DFT results

With r2SCAN, we obtain for simple cubic silicon (pressurized to 5 GPa) a density of states within about 0.2 eV of the Fermi level of 0.385 states/eV per atom and a mean Fermi velocity of 13.72 10⁵ m/s.

Calculations on NbRu3O8 (space group Cmmm) (-2% biaxial strain in the (100) plane) with PBE yield a density of states within about 0.4 eV of the Fermi level of 0.537 states/eV per atom and a mean in-plane stress, positive in tension of -12.54 GPa.

With PET-OMAD-S (machine-learned potential), we obtain for NbZrHf2O8 (space group P-4m2) (+1% isotropic strain within the (110) plane) a volume of 10.9 Å³/atom.

With GFN1-xTB (tight binding), we obtain for ZrW3S3Se5 (space group P3m1) (remark: without LO-TO splitting) a top optical phonon of 400 cm-1.